compound & symmetry & method & result \\
\hline
ScTiCoIr & F$\bar{4}$3m, #216 & r2SCAN & Bader partial charge averaged over Sc sites 1.56 e; Bader partial charge averaged over Ti sites 1.45 e; Bader partial charge averaged over Co sites -0.69 e; Bader partial charge averaged over Ir sites -2.32 e \\
LiSbOS & Pca2$_1$, #29 & r2SCAN+rVV10 & Bader partial charge averaged over Li sites 0.90 e; Bader partial charge averaged over Sb sites 1.48 e; Bader partial charge averaged over O sites -1.40 e; Bader partial charge averaged over S sites -0.98 e \\
Mg$_3$Ni$_4$In$_2$ & P$\bar{3}$m1, #164 & r2SCAN & Bader partial charge averaged over Mg sites 1.56 e; Bader partial charge averaged over Ni sites -1.03 e; Bader partial charge averaged over In sites -0.27 e \\
SrCu2AgSb2 & P-3m1 & r2SCAN & Bader partial charge averaged over Sr sites 1.39 e; Bader partial charge averaged over Cu sites 0.03 e; Bader partial charge averaged over Ag sites 0.01 e; Bader partial charge averaged over Sb sites -0.72 e \\
Y$_3$ScO$_6$ & Cmc2$_1$, #36 & r2SCAN & Bader partial charge averaged over Y sites 2.22 e; Bader partial charge averaged over Sc sites 2.00 e; Bader partial charge averaged over O sites -1.44 e \\
Sc3PtIn3Sn2 & P-62m & r2SCAN & Bader partial charge averaged over Sc sites 1.48 e; Bader partial charge averaged over Pt sites -1.77 e; Bader partial charge averaged over In sites 0.05 e; Bader partial charge averaged over Sn sites -1.41 e \\
CsOsO$_3$N (cesium osmiamate) & Pnma, #62 & r2SCAN & Bader partial charge averaged over Cs sites 0.93 e; Bader partial charge averaged over Os sites 2.53 e; Bader partial charge averaged over O sites -0.90 e; Bader partial charge averaged over N sites -0.77 e \\
LiSr$_3$As$_2$H & Pnma, #62 & r2SCAN & Bader partial charge averaged over Li sites 0.85 e; Bader partial charge averaged over Sr sites 1.41 e; Bader partial charge averaged over As sites -2.13 e; Bader partial charge averaged over H sites -0.80 e \\
Nb$_4$W$_3$Mn & P4/mmm, #123 & r2SCAN & Bader partial charge averaged over Nb sites 0.64 e; Bader partial charge averaged over W sites -0.72 e; Bader partial charge averaged over Mn sites -0.42 e \\
K3MgBr5 & I4/mcm & r2SCAN+rVV10 & Bader partial charge averaged over K sites 0.86 e; Bader partial charge averaged over Mg sites 1.69 e; Bader partial charge averaged over Br sites -0.85 e \\
Y$_4$MnIn & C2/m, #12 & r2SCAN & Bader partial charge averaged over Y sites 1.10 e; Bader partial charge averaged over Mn sites -1.97 e; Bader partial charge averaged over In sites -2.44 e \\
C$_{17}$H$_{13}$NO$_3$ & P$\bar{1}$, #2 & r2SCAN+rVV10 & Bader partial charge averaged over C sites 0.23 e; Bader partial charge averaged over H sites 0.08 e; Bader partial charge averaged over O sites -1.20 e; Bader partial charge averaged over N sites -1.29 e \\
Ce2Rh6H & Fm-3m & r2SCAN & Bader partial charge averaged over Ce sites 1.39 e; Bader partial charge averaged over Rh sites -0.45 e; Bader partial charge averaged over H sites -0.11 e \\
Ca$_3$Fe$_2$Ge$_4$ & C2/m, #12 & r2SCAN & Bader partial charge averaged over Ca sites 1.37 e; Bader partial charge averaged over Fe sites 0.06 e; Bader partial charge averaged over Ge sites -1.06 e \\
La$_2$CuGa$_3$ & Fmmm, #69 & r2SCAN & Bader partial charge averaged over La sites 1.48 e; Bader partial charge averaged over Cu sites -0.61 e; Bader partial charge averaged over Ga sites -0.78 e \\
ScMgAg$_3$ & Cmcm, #63 & r2SCAN & Bader partial charge averaged over Sc sites 1.55 e; Bader partial charge averaged over Mg sites 1.55 e; Bader partial charge averaged over Ag sites -1.03 e \\